Simulation summary

Compound	System	Functional	Remark	ΔE_rem (minimum over sites found, any ligands supplied by the surface) [eV]
Si(100)-p(2×2) + 10.2 S/nm², adsorbed on the bare buckled-dimer surface	removal of one surface atom as Si(g), lateral cell area of 1.18 nm²	rev-vdW-DF2//r2SCAN+rVV10	not checked against measurements; a rebuilt layer, which a real surface needn't reach; an upper bound	5.79
initially bare Si₀.₅Ge₀.₅(100)-p(2×2) with buckled dimers after adsorption of 6.5 Cl per nm²	removal of one surface atom as GeCl(g), lateral cell area of 1.23 nm²	r2SCAN+rVV10	not checked against measurements; an upper bound; one random arrangement of the alloy	5.09
Cl/Au(111) with 6.9 Cl atoms nm⁻² adsorbed on the originally clean surface	removal of one surface atom as Au(g), lateral cell area of 0.87 nm²	r2SCAN+rVV10	not checked against measurements; a rebuilt layer, which a real surface needn't reach; an upper bound	3.98
reconstructed fluorinated monoclinic HfO₂(1̄11) surface bearing F, after adsorption of 3.1 HF/nm²	removal of one surface atom as H2O(g), lateral cell area of 1.31 nm²	HSE06//r2SCAN+rVV10	not checked against measurements; a rebuilt layer, which a real surface needn't reach; an upper bound	1.03
H-terminated Ge(110) (one H per top Ge atom) with 6.6 H per nm² replaced by Br	removal of one surface atom as GeBr(g), lateral cell area of 1.36 nm²	HSE06//r2SCAN+rVV10	not checked against measurements; an upper bound	3.59
initially bare monoclinic WO3(001), after replacing 0.9 O per nm² by 2 F each	removal of one surface atom as WO2F2(g), 1.08 nm² cell	HSE06//r2SCAN+rVV10	not checked against measurements; an upper bound	3.45
Br adsorbed on clean GaAs(110), coverage 3.0 nm⁻²	removal of one surface atom as GaBr(g), lateral cell area of 1.35 nm²	HSE06//r2SCAN+rVV10	not checked against measurements; a rebuilt layer, which a real surface needn't reach; an upper bound	2.55
initially bare Rh(100), after adsorbing 10.5 Cl per nm²	removal of one surface atom as Rh(g), 1.15 nm² cell	RPBE//r2SCAN+rVV10	not checked against measurements; an upper bound; r2SCAN+rVV10's magnetism here may be an artefact	4.92